DFT results

Q: What does HSE06 on r²SCAN geometries give for an O atom (bonded to 1 In and 2 Ga; 2.89 Å from the defect) at interstitial H (charge -1; as H on metal; nearest metals Ga at 1.6 Å, Ga at 2.0 Å, Ga at 2.8 Å, Zn at 3.3 Å and In at 3.4 Å) in low-density a-InGaZnO4 (ρ = 4.75 g/cm³) (remark: such values missed their lab check; a learned potential made the glass; usually not the lowest form at this charge)?
A: The quadrupole coupling C_Q of ¹⁷O is 5.01 MHz.